With r2SCAN+rVV10, we obtain for body-centered cubic barium a magnetization M of 0.0 Bohr magnetons per atom.
Calculations on Al12ZnSr7O24Se2 [R3m, #160] with HSE yield a magnetization M of 0.0 Bohr magnetons per atom.
With r²SCAN, we obtain for PdZr7O16 [P1] a magnetization M of 0.0 Bohr magnetons per atom.
With optB86b-vdW, we obtain for RbInO [C2/m] a magnetization M of 0.0 Bohr magnetons per atom.
With r2SCAN+rVV10, we obtain for SnHgCu2TeSe3 [Cm, #8] a magnetization M of 0.0 Bohr magnetons per atom.
With HSE06+D3, we obtain for Zn2GeSe4 [I-42m] a magnetization M of 0.0 Bohr magnetons per atom.
With HSE, we obtain for CsAsTeO6 [Imma, #74] a magnetization M of 0.0 Bohr magnetons per atom.
Calculations on AlAu2Ag5 [Pbam, #55] with r²SCAN yield a magnetization M of 0.0 Bohr magnetons per atom.